Computed values

crystal & space group & system & functional & remark & result & expt. \\
\hline
AuHO & Aem2, No. 39 & (100)-plane biaxial strain: -1.6% & r2SCAN+D3(BJ) & - & electron band mass 0.68 m_0 & - \\
RuIr & P-6m2, No. 187 & (10-10)-plane biaxial strain: +0.5% & DFT-PBE & - & atomic volume 14 Å³ per atom & - \\
corundum-type In2O3 & R-3c & - & DFT-PBEsol & - & computed Eg^dir 1.165 eV & In2O3 (Ia-3): band gap 2.7 eV \\
HfMoN2 & P4/mmm & - & SevenNet-0 (machine-learned potential) & - & atomic volume 11 Å³ per atom & - \\
Ga2BP3 & Imm2, No. 44 & (001)-plane biaxial strain: +1.5% & DFT-PBEsol & - & lowest optical phonon frequency at Γ (imaginary shown as negative) 105.0 cm-1 & - \\
CsAlSeTe & Fmmm, No. 69 & - & DFT-PBE & - & electron band mass 0.46 m_0 & - \\
LiF & Fm-3m & +0.5% biaxial strain in the (001) plane & DFT-PBE & - & E_strain 0.122 meV per atom; mean in-plane normal stress in the tension-positive convention 0.618 GPa & - \\
Cu2InAlO4 & C2/m & - & r2SCAN+D3(BJ) & - & computed band gap 1.3 eV & - \\
Zr3Ti3C2N4 & Cm & - & r2SCAN+rVV10 & - & near-Fermi-level density of states (DOS, window half-width ≈ 0.4 eV) 0.331 states/eV per atom & - \\
Ti2Ni2Cu2Al9 & P3m1, No. 156 & +1.12% shear, axes [0001] and [11-20] & DFT-PBEsol & - & near-Fermi-level density of states (DOS, window half-width ≈ 0.4 eV) 0.471 states/eV per atom; E_strain 0.388 meV per atom; shear stress 0.730 GPa & - \\
CdZn3S4 & P3m1 & - & DFT (LDA) & - & lowest optical phonon frequency at Γ (imaginary shown as negative) 38.85 cm-1 & - \\
MgCr4O8 & F-43m, No. 216 & (001)-plane biaxial strain: +0.5% & DFT-PBE & - & atomic volume 11 Å³ per atom & - \\
SrHfTa2O8 & Cm & +1.5% biaxial strain in the (001) plane & DFT-PBEsol & - & maximum first-shell bond length around oxygen 2.144 Å; strain along the (001) plane normal 0.126 % & - \\
NiClI & - & two-dimensional (2D) nanosheet, biaxially strained in plane by +1.2% & DFT-PBEsol & doubtful & EA 4.8 eV & - \\
GeTiO4 & Pmn21, No. 31 & - & GLLB-SC & - & electron band mass 0.72 m_0 & - \\
CuCo2Ni & Pmm2, No. 25 & - & DFT-PBEsol & - & computed band gap 0.0 eV & - \\
Pt3CdO6 & Cmmm, No. 65 & - & DFT-PBEsol & doubtful: the gap is so narrow that the bands may be inverted & hole eff. mass (directional harmonic avg.) 0.972 m_0 & - \\
TiMoSe2Te2 & P-6m2 & -1.6% biaxial strain in the (0001) plane & vdW-DF & - & near-Fermi-level density of states (DOS, window half-width ≈ 0.2 eV) 0.602 states/eV per atom & - \\
CrTe2 & - & two-dimensional (2D) nanosheet & WC & - & near-Fermi-level density of states (DOS, window half-width ≈ 0.2 eV) 0.615 states/eV per atom; electron spin polarization in an energy window around EF 69.02 %; max. atomic spin moment ms 2.608 μ_B & - \\
Cu2ZnGeTe4 & I-42m, No. 121 & (001)-plane biaxial strain: +1% & DFT-HSE06 & - & computed band gap 0.3 eV & - \\
Ba2ZrSnO6 & P4/mmm, No. 123 & uniaxial strain ε = -2% along [001] & DFT-PBEsol & - & E_strain 5.321 meV per atom; applied uniaxial stress (σ > 0 for tension) -5.870 GPa & - \\
Ba2ScTaO6 & Pmm2, No. 25 & (010)-plane biaxial strain: -1% & DFT-PBE & - & hole eff. mass (directional harmonic avg.) 1.639 m_0 & - \\
In2SeS & R3m, No. 160 & P = 4 GPa & HSE06@PBE & - & computed Eg^dir 1.208 eV & - \\
YScInN3 & P3m1, No. 156 & (0001)-plane biaxial strain: -3% & DFT-PBE & - & E_strain 30.43 meV per atom; mean in-plane normal stress in the tension-positive convention -13.02 GPa & - \\
VPtS2Se2 & C2/m, No. 12 & uniaxial strain ε = +1% along [001] & PBE+D3(BJ) & - & total magnetic moment per atom 0.2 Bohr magnetons per atom & - \\
TiAsCl & P3m1, No. 156 & (0001)-plane biaxial strain: +0.5% & PBE+D3(BJ) & - & unit-cell parameter a 3.474 Å; cell length c 5.902 Å; ρ_calc 4.260 g/cc; mean NN distance 2.504 Å; d_min(As–first shell) 2.477 Å; maximum first-shell bond length around arsenic 2.477 Å & - \\
Mg2CdZnO4 & R3m & - & PET-OMat-S (machine-learned potential) & - & atomic volume 11 Å³ per atom & - \\
TiVO4 & I41md & - & DFT-r2SCAN & doubtful: it includes the strain energy of another functional's geometry & enthalpy of formation -3.0 eV atom⁻¹ & - \\
BaCuSnO4 & I4mm, No. 107 & P = 8 GPa & DFT (LDA) & doubtful & near-Fermi-level density of states (DOS, window half-width ≈ 0.2 eV) 0.166 states/eV per atom & - \\
Hf2CB & R-3m, No. 166 & - & DFT-PBE & - & near-Fermi-level density of states (DOS, window half-width ≈ 0.2 eV) 0.391 states/eV per atom; mean magnitude of the group velocity on the Fermi surface 5.866 10⁵ m/s & - \\
Sn3GeSe4 & Cm, No. 8 & - & rev-vdW-DF2 & - & ⟨d⟩ from the Se site to its 4 NNs 2.879 Å & - \\
Co2Au3In3 & P3m1 & +3% uniaxial strain along [0001], other dimensions held & DFT (LDA) & - & near-Fermi-level density of states (DOS, window half-width ≈ 0.2 eV) 0.566 states/eV per atom; electron spin polarization in an energy window around EF -19.27 %; max. atomic spin moment ms 1.565 μ_B; applied uniaxial stress (σ > 0 for tension) 3.037 GPa & - \\